compound & case & method & density of states N(E) averaged over approximately E_F ± 0.2 eV [states/eV per atom] \\
\hline
RuIr & (0001) film, about 9 Å thick ({0001} on the underlying hexagonal axes) & DFT-PBE & 0.914 \\